Crystal; Space group; Case; Theory; Remark; Result
Al₅As₂Sb₃; R3̄m; -; DFT (PBEsol); -; formation energy -0.08 eV per atom
Ta₂Ag; Fmmm; -; DFT (r2SCAN); -; "density 14.69 g/cm³; mean distance to the nearest neighbour 2.806 Å; lattice constant a 3.529 Å; lattice constant b 4.362 Å; lattice constant c 13.80 Å; mean distance from the Ta site to its 14 nearest neighbours 3.032 Å"
Ni₇Al; Fm3̄m; -; SevenNet-0 (machine-learned potential); -; "shear modulus (Hill average) 79.45 GPa; Young's modulus (Hill average) 209.6 GPa; elastic constant C11 250.5 GPa; elastic constant C12 163.9 GPa; elastic constant C44 119.3 GPa; Poisson's ratio (Hill average) 0.319"
Ga₂S₃; I4₁md; -; mTASK; -; hole mass (harmonic mean over directions) 0.768 m_e
Mg₂GdLi; I4/mmm; -; PET-OMat-S (machine-learned potential); doubtful; bulk modulus 28 GPa
Ti₂MoN₃; Immm; -; DFT (r2SCAN); -; longest distance from N to its first shell of neighbours 2.201 Å
PbMnWO₆; P312; fixed BaMnWO₆ cell; DFT (r2SCAN); -; "mean distance to the nearest neighbour 1.999 Å; mean distance from the Pb site to its 6 nearest neighbours 2.654 Å"
NdNi₄Cu; Cmmm; (001) plane strained biaxially by -1.5%; PET-OMat-S (machine-learned potential); -; "energy relative to the unstrained cell 4.894 meV/atom; mean in-plane stress, positive in tension -3.796 GPa"